| Crystal | Space group | Case | Theory | Remark | Result |
|---|---|---|---|---|---|
| monoclinic TiPt₄Ni₃Si₈ | Pm | - | AM05 | - | density of electronic states g(E) within roughly 0.4 eV on either side of the Fermi level 0.428 states/eV per atom |
| monoclinic BaSbAs₂ | C2/m | Bi substitutional on Sb, substitution level 1/8 | PBEsol | - | density of electronic states g(E) within roughly 0.4 eV on either side of the Fermi level 0.190 states/eV per atom |
| trigonal TiPtSTe₃ | P3m1 | - | r2SCAN | - | density of electronic states g(E) within roughly 0.4 eV on either side of the Fermi level 0.525 states/eV per atom; degree of spin polarisation around E_F 28.78 %; maximum spin magnetic moment on a single atom 0.221 μB |
| tetragonal ordered Cs₀.₅K₀.₅InPb | P4mm | - | HLE17 | doubtful | density of electronic states g(E) within roughly 0.4 eV on either side of the Fermi level 0.235 states/eV per atom |